DFT results

Er3Al5O12 garnet; r2SCAN shifted to the HSE06 gap; direct absorption onset at α = 10 μm⁻¹: 7.58 eV; absorption coefficient at 589 nm from direct transitions: 0.00 per μm; ideal solar cell efficiency for a 0.5 μm thick absorber with direct absorption only: 0.0 %
monoclinic RbK(O2)3 (C2/m, No. 12); r2SCAN shifted to the HSE06 gap; direct absorption onset at α = 10 μm⁻¹: 1.40 eV; ideal solar cell efficiency for a 0.5 μm thick absorber with direct absorption only: 31.7 %
cubic CsRb2IrH6 (Fm-3m, No. 225); r2SCAN shifted to the HSE06 gap + SOC; direct absorption onset at α = 10 μm⁻¹: 5.15 eV; absorption coefficient at 589 nm from direct transitions: 0.00 per μm; ideal solar cell efficiency for a 0.5 μm thick absorber with direct absorption only: 0.0 %
cubic Cu3CdTi4O12 (Im-3, No. 204); r2SCAN shifted to the HSE06 gap; direct absorption onset at α = 10 μm⁻¹: 3.60 eV; absorption coefficient at 589 nm from direct transitions: 0.00 per μm; ideal solar cell efficiency for a 0.5 μm thick absorber with direct absorption only: 1.4 %
LaVF6 (Fm-3m); r2SCAN+U shifted to the HSE06 gap; direct absorption onset at α = 10 μm⁻¹: 7.49 eV; absorption coefficient at 589 nm from direct transitions: 0.00 per μm; ideal solar cell efficiency for a 0.5 μm thick absorber with direct absorption only: 0.2 %
tetragonal MnMoO4 (I-4, No. 82); r2SCAN+U+rVV10 shifted to the HSE06 gap; direct absorption onset at α = 10 μm⁻¹: 4.63 eV; absorption coefficient at 589 nm from direct transitions: 0.00 per μm; ideal solar cell efficiency for a 0.5 μm thick absorber with direct absorption only: 0.0 %
rhombohedral BaZrO3 (R-3c, No. 167); r2SCAN shifted to the HSE06 gap; direct absorption onset at α = 10 μm⁻¹: 5.50 eV; absorption coefficient at 589 nm from direct transitions: 0.00 per μm; ideal solar cell efficiency for a 0.5 μm thick absorber with direct absorption only: 0.0 %
RbSrIrH6 (F-43m); r2SCAN shifted to the HSE06 gap + SOC; direct absorption onset at α = 10 μm⁻¹: 5.39 eV; absorption coefficient at 589 nm from direct transitions: 0.00 per μm; ideal solar cell efficiency for a 0.5 μm thick absorber with direct absorption only: 0.0 %